PBEsol+DMFT predicts that V6PdSb (Pm-3) has a highest long-lived on-site d-electron moment in the paramagnetic (PM) phase of 0.436 μB and a largest instantaneous d-shell moment m$_{inst}$ of 1.952 μB.
PBEsol+DMFT predicts that tetragonal BCr (I4$_{1}$/amd, no. 141) has a highest long-lived on-site d-electron moment in the paramagnetic (PM) phase of 0.164 μB, a largest instantaneous d-shell moment m$_{inst}$ of 1.862 μB and a quasi-particle mass in units of the bare band mass of 1.233.
PBEsol+DMFT predicts that Fe2Ga2S5 (P-3m1) (remark: not the ground state) has a highest long-lived on-site d-electron moment in the paramagnetic (PM) phase of 3.761 μB and a largest instantaneous d-shell moment m$_{inst}$ of 3.798 μB.
PBEsol+DMFT gives F substituting for O (site 1 of 4) in MgHfTi2O7 (C2) (1 in 21) a highest long-lived on-site d-electron moment in the paramagnetic (PM) phase of 0.902 μB and a largest instantaneous d-shell moment m$_{inst}$ of 1.355 μB.
PBEsol+DMFT predicts that Fe2PdAl2B2 (Cmmm) has a highest long-lived on-site d-electron moment in the paramagnetic (PM) phase of 0.686 μB and a largest instantaneous d-shell moment m$_{inst}$ of 1.772 μB.
PBEsol+DMFT gives a sheet of TaMoS4 (Pc) (1 layer) a highest long-lived on-site d-electron moment in the paramagnetic (PM) phase of 0.197 μB, a largest instantaneous d-shell moment m$_{inst}$ of 1.751 μB and a quasi-particle mass in units of the bare band mass of 1.083.
PBEsol+DMFT gives Co2PtNiAl4 (R-3m) a highest long-lived on-site d-electron moment in the paramagnetic (PM) phase of 0.417 μB and a largest instantaneous d-shell moment m$_{inst}$ of 1.362 μB.
PBEsol+DMFT gives a (100) slab of FeIr$_{2}$W (I4/mmm, no. 139) (film 7.7 angstroms in thickness) a highest long-lived on-site d-electron moment in the paramagnetic (PM) phase of 2.335 μB and a largest instantaneous d-shell moment m$_{inst}$ of 2.623 μB.